When tetragonal Nb4N5 (space group I4/m) is calculated with r²SCAN-L, the computed Eg is 0.00 eV.
When BaSrAl4S8 (space group C222) (+2% biaxial strain in the (100) plane) is calculated with DFT-HSE06, the computed Eg is 4.88 eV.